Calculated properties

hexagonal VSi₂ (P6₂22, hexagonal), N at a vacancy trap on the Si sublattice, N next to 1 Si and 3 V / r2SCAN meta-GGA / shortest N-Si distance 1.79 Å / shortest N-V distance 1.85 Å / distance of N from the nearest ideal Si site (a vacated one) 1.09 Å